Simulation summary

With HSE06-D3(BJ)//r2SCAN+rVV10, we obtain for gaseous InF2Br (remark: only r2SCAN+rVV10 has a lab check's verdict) a dimerisation energy (per dimer, negative if bound) of -1.97 eV.